Benchmark for MgIn2Te4 (I-42m)

Lattice constant a. Measurements give 6.15 Å (β-Cu2HgI4 type, X-ray diffraction). Calculations give 6.282 Å with r2SCAN.

Lattice constant c. Measurements give 12.3 Å (β-Cu2HgI4 type, X-ray diffraction). Calculations give 12.78 Å with r2SCAN.

Density. Experiment gives 5.39 g/cm³ (β-Cu2HgI4 type). Calculations give 5.17 g/cm³ with r²SCAN+rVV10, 5.05 g/cm³ with HSE06, 5.12 g/cm³ with rev-vdW-DF2 and 5.035 g/cm³ with r2SCAN.